Calculated properties

lanthanum oxyselenide [I4/mmm] was studied in DFT-r2SCAN, where its static permittivity that screens a point charge equals 24.3.
Within DFT-PBEsol, Li2BaCaH6 [P4/mmm] is found to have a static permittivity that screens a point charge of 28.9.
BiClO2Zn [P2_1/m] was studied in r²SCAN+rVV10, where its static permittivity that screens a point charge equals 12.9.